IrSe2 (space group P-3m1) / PBE+D3(BJ) / density of states at the Fermi level: 0.602 states/eV per atom / avg. Fermi velocity v_F: 4.509 10⁵ m/s